Simulation summary

BaSrPt (110) (F-43m, #216), film 21.0 angstroms in thickness
functional: DFT (LDA)
E_vac − E_F: 2.66 eV

ordered Ba0.5Sr1.5Cu (C2/m, #12), Zn_Cu defect (site 2 of 2), 1 out of 12
functional: DFT (LDA)
density of states within about 0.4 eV of the Fermi energy: 0.724 states/eV per atom

Fe6Co3Pt4Ni3 (Cmmm, #65), Ag_Co defect (next to 8 Fe and 4 Pt), 1 out of 6
functional: hybrid DFT (HSE06)
maximum atom-resolved spin moment: 3.497 μ_B

ordered Ga0.25Al0.75As (R3m, #160), Pb_Al defect (site 4 of 6), 1 out of 18
functional: hybrid DFT (HSE06)
calculated electronic gap between occupied and empty levels: 0.000 eV
maximum atom-resolved spin moment: 0.105 μ_B

Al3GaC3 (Pm)
functional: DFT-PBEsol
remark: doubtful: it relaxed to a cell whose proportions differ from the given one's by over 8%
formation energy from the elements: 0.04 eV/atom

Zr2Zn3 (001) (Cmcm, #63), film 4.2 angstroms in thickness
functional: DFT (r2SCAN)
mean nearest-neighbour (NN) spacing: 2.736 angstrom
z_max − z_min of the slab's atomic positions: 3.102 angstrom
min. internuclear distance: 2.703 angstrom

Mn6Co5Pt (Immm), neutral Mn vacancy (next to 7 Co, 6 Mn and 1 Pt), 24-atom cell, from the pure elements
functional: DFT (r2SCAN)
formation energy: 3.10 eV

Bi2Fe4O9 (Pbam), As substituting for Bi, 1 in 4
functional: PBEsol+DMFT
remark: not the ground state
largest persistent d-electron local moment in the paramagnet: 4.718 μ_B
largest instantaneous d-shell magnetic moment: 4.744 μ_B

NbW3Al2N6 (P1, #1), neutral C_i defect, supercell size: 36 atoms, reference: pure elements
functional: DFT-PBEsol
remark: doubtful: it relaxed to a cell whose proportions differ from the given one's by over 8%
formation energy: 1.26 eV

Ba3CaRh8In4 (R-3m)
functional: SevenNet-l3i5 (machine-learned potential)
C44: 4.34 GPa
Γ-point frequency of the computational cell's topmost phonon branch: 218.6 1/cm
energy of mixing ΔE_mix (reference states: BaRh2In and CaRh2In, both in space group R-3m): 9.223 meV/atom
isotropic Poisson ratio (VRH): 0.388

Rb2NaCuF6 (Fm-3m, #225), Cd_Cu defect, 1 out of 4
functional: optB86b-vdW
remark: doubtful: it includes the strain energy of another functional's geometry
ΔE_sub: 0.00 eV

Cs2VF4 (001) (I4/mmm, #139), film 21.9 angstroms in thickness
functional: DFT-PBEsol
remark: not the ground state; doubtful: the result may have an error that comes from the set-up or the analysis
ionization potential (IP): 1.31 eV

CaCu3Sn4O12 (Im-3, #204), S_O defect, 1 out of 24
functional: DFT-PBEsol
M_tot per cell: 6 μ_B
maximum atom-resolved spin moment: 0.608 μ_B

BPSe4 (P222, #16), As_Se defect (site 1 of 2), 1 out of 32
functional: r2SCAN+D3(BJ)-ATM
M_tot per cell: 1 μ_B
maximum atom-resolved spin moment: 0.166 μ_B

β-molybdenum diboride, Ru_Mo defect, 1 out of 8
functional: TM
remark: doubtful: it includes the strain energy of another functional's geometry
ΔE_sub: 1.16 eV

K2TaNbO6 (Cm)
functional: DFT (r2SCAN)
unit-cell parameter a: 5.673 angstrom
b-axis length: 5.664 angstrom
c-axis length: 8.000 angstrom

Sc14HfTi (Amm2), neutral Hf interstitial, 32-atom cell
functional: WC
density of states within about 0.4 eV of the Fermi energy: 1.503 states/eV per atom

Nb2Ir2In (P4/mbm, #127)
functional: MGGAC
calculated VBM–CBM gap: 0.00 eV

Ti5Mo (110) (P-1, #2), film 5.3 angstroms in thickness
functional: mTASK
E_vac − E_F: 3.20 eV

ordered Hf0.25Zr0.75SeH2 (R3m, #160)
functional: hybrid DFT (HSE06)
energy of mixing ΔE_mix (reference states: HfSeH2 and ZrSeH2, both in space group R3m): -0.434 meV/atom

Y2OS2 (P21/c), As substituting for S (5-fold site), 1 in 16
functional: hybrid DFT (HSE06)
calculated largest energy gap near the Fermi level: 1.504 eV
calculated electronic gap between occupied and empty levels: 1.340 eV
M_tot per cell: 1 μ_B
maximum atom-resolved spin moment: 0.316 μ_B

Y2CoZn (P4/mmm), (110) surface, 9.6 Å film
functional: MACE-MPA-0 (machine-learned potential)
surface energy: 1.02 J/m²

Mg7InSn2 (I4/mmm, #139)
functional: MS0
density of states within about 0.4 eV of the Fermi energy: 0.256 states/eV per atom

MgAgCl3 (P-31m, #162)
functional: DFT-PBEsol
lowest zone-centre optic mode frequency (negative when imaginary): 32.23 1/cm